First-principles data

1. interstitial O near the interface of SiO2 on Si0.75Ge0.25(001) strained to Si, 7.0 Å into the Si0.75Ge0.25 from interface 2, bonded to 2 Si at charge 0: HISS (remark: one site in one model; shallow levels aren't counted) stable charge across the gap of Si0.75Ge0.25 0.00 e